Computed values

We ran v2-sregTM on hexagonal Ba2Ag2AsBi in P-6m2, #187 and found that its near-Fermi-level density of states (DOS, window half-width ≈ 0.2 eV) is 0.057 states/eV per atom.

We ran r2SCAN on monoclinic La6As3P in Cm, #8 and found that its near-Fermi-level density of states (DOS, window half-width ≈ 0.2 eV) is 0.737 states/eV per atom.

We ran r2SCAN on TiRu4Pt in F-43m (on the lattice of TiCo4Pt) and found that its near-Fermi-level density of states (DOS, window half-width ≈ 0.2 eV) is 1.128 states/eV per atom.

We ran HSE03+SOC on orthorhombic Nb4C3N in Cmmm, #65 (with the lattice vectors of Hf4C3N) and found that its near-Fermi-level density of states (DOS, window half-width ≈ 0.2 eV) is 0.262 states/eV per atom.

We ran rMS-RPBEl on trigonal InGa3P2Sb2 in P3m1, #156 (-1.5% (0001) biaxial strain) and found that its near-Fermi-level density of states (DOS, window half-width ≈ 0.2 eV) is 0.032 states/eV per atom.

When orthorhombic Nb5Ru in Cmmm, #65 is calculated with LDA, the near-Fermi-level density of states (DOS, window half-width ≈ 0.2 eV) is 0.768 states/eV per atom.

When trigonal TiPt2Se6 in P-3m1, #164 is calculated with rVV10, the near-Fermi-level density of states (DOS, window half-width ≈ 0.2 eV) is 0.286 states/eV per atom.

We ran mBEEF on tetragonal Ta5Fe in P4/mmm, #123 and found that its near-Fermi-level density of states (DOS, window half-width ≈ 0.2 eV) is 0.893 states/eV per atom, its spin polarization around the Fermi energy is 5.44 % and its maximum local spin moment is 1.633 μB.